Calculated properties

[r2SCAN] Rb₂PrNpO₆ (space group Fm3̄m, No. 225) (remark: 4f levels left out): formation energy per atom including spin-orbit coupling = -2.826 eV per atom
[r²SCAN+rVV10] Cs3Er2NpS6 (space group C2/m) (remark: 4f levels left out): formation energy per atom including spin-orbit coupling = -2.068 eV per atom
[r²SCAN+rVV10] Rb₄Sm₃PuS₈ (space group R3̄m, No. 166) (remark: 4f levels left out): formation energy per atom including spin-orbit coupling = -2.099 eV per atom
[r2SCAN] PmScNpO₆ (space group P3̄1c, No. 163) (remark: 4f levels left out): formation energy per atom including spin-orbit coupling = -3.508 eV per atom
[r2SCAN] NdPaO₄ (space group R3̄m, No. 166) (remark: 4f levels left out): formation energy per atom including spin-orbit coupling = -3.973 eV per atom
[r2SCAN] Cs₂HoNp₃O₁₂ (space group R3̄m, No. 166): formation energy per atom including spin-orbit coupling = -3.023 eV per atom
[r2SCAN] HoPaN₂Se (space group I4mm, No. 107) (remark: 4f levels left out): formation energy per atom including spin-orbit coupling = -2.071 eV per atom
[r2SCAN] BaPrNpO₆ (space group P3̄1c, No. 163) (remark: 4f levels left out): formation energy per atom including spin-orbit coupling = -3.139 eV per atom
[r2SCAN] Pr₃UO₆Cl₃ (space group P6₃/m, No. 176) (remark: 4f levels left out): formation energy per atom including spin-orbit coupling = -3.374 eV per atom